DFT results

formula, symmetry, system, functional, N(E) within ~0.2 eV of EF [states/eV per atom]
Hf2VC3, I4/mmm, "(110) surface, 9.0 Å film", SCAN+rVV10, 0.282